DFT results

BiInSe3 (Pnma), (100) surface plane, thickness t = 9.8 Å
functional: HISS
conduction band minimum below the vacuum level: 5.12 eV

AgAuC4K2 (Pmmm)
functional: DFT-PBEsol
effective mass of electrons: 0.30 m_0

Au4Pd2Sr (I4/mmm), (100) surface plane, thickness t = 10.4 Å
functional: DFT-HSE06
density of states within about 0.2 eV of the Fermi energy: 0.228 states/eV per atom

CaGe2Rh2 (P4/nmm), point defect Vac_{Ca}[0], 30-atom supercell
functional: DFT-PBEsol
density of states within about 0.4 eV of the Fermi energy: 0.452 states/eV per atom

Cr3Ir (Pm-3n), point defect Cd_{Ir}, 1/8 substitution
functional: MACE-MPA-0 (machine-learned potential)
substitutional energy: 2.97 eV

CaBi2O4 (C2/m), (110) surface, 13.3 Å film
functional: DFT (LDA)
remark: doubtful: it includes the strain energy of another functional's geometry
E_surf: 0.76 J/m2

F6GeLi2 (P4_2/mnm), (001) surface plane, thickness t = 8.8 Å
functional: N12
conduction band minimum below the vacuum level: 2.06 eV

Cd5Se4Te (I-4), (100) surface, 14.6 Å film
functional: DFT-PBEsol
ionisation energy: 5.52 eV

S4Sc5SeSi (C2/m)
functional: MACE-MPA-0 (machine-learned potential)
bulk modulus: 69 GPa

Cl2O2Os (I4/mmm), atomically thin sheet, layer count 3
functional: r²SCAN+D3(BJ)
remark: doubtful
density of states within about 0.2 eV of the Fermi energy: 0.579 states/eV per atom
spin polarisation near the Fermi level: -44.06 %
maximum atom-resolved spin moment: 0.424 μ_B

Hf2Ni2Si3 (P2_1/m), point defect Vac_{Si}[0] (6-fold site), 28-atom supercell
functional: DFT-r2SCAN
mean radial displacement of the defect's first coordination shell (positive outward): 0.005 Å
greatest distance moved by any host atom: 0.132 Å

AgMg5Zn2 (Fmmm), point defect Vac_{Ag}[0], 32-site supercell, all Δμ = 0 relative to the elemental phases
functional: DFT-r2SCAN
E_form: 1.08 eV